When Hf₃PdN (Cmcm) is calculated with r2SCAN meta-GGA, the net magnetic moment μ is 0.00 μ_B/atom. When ScSbS3 (P21/m) is calculated with r2SCAN meta-GGA, the net magnetic moment μ is 0.00 μ_B/atom. We ran r2SCAN meta-GGA on Y166 (P6/mmm) (remark: the magnetic order is undecided) and found that its net magnetic moment μ is 1.62 μ_B/atom. We ran r2SCAN+rVV10 on BaLa2ZnS5 (I4/mcm) and found that its net magnetic moment μ is 0.00 μ_B/atom. We ran HSE06 hybrid DFT on Tl₂PbO₄ (Fd3̄m) and found that its net magnetic moment μ is 0.00 μ_B/atom. We ran rev-vdW-DF2 on SnGeO₄ (Cmmm) and found that its net magnetic moment μ is 0.00 μ_B/atom. We ran rev-vdW-DF2 on tellurantimony (antimony telluride) and found that its net magnetic moment μ is 0.00 μ_B/atom. We ran r2SCAN meta-GGA on Ni2HfSi (P63/mmc) (remark: the magnetic order is undecided) and found that its net magnetic moment μ is 0.04 μ_B/atom.